compound	system	theory	remark	Franck–Condon level for -2 → -1 above the valence band top of 4H-SiC [eV]	relaxation energy after the vertical transition from charge -2 to -1 [eV]	configuration-coordinate difference ΔQ between the -1 and -2 charge states [amu^½ Å]
C on Si's site near the interface of nitrided SiO2 on 4H-SiC(11-20)	2.3 Å into the 4H-SiC from interface 2, at a site bonded to 3 C + 1 N	HSE06 hybrid DFT	one site in one model; one charge is only metastable; this method missed its lab check	2.44	0.90	1.3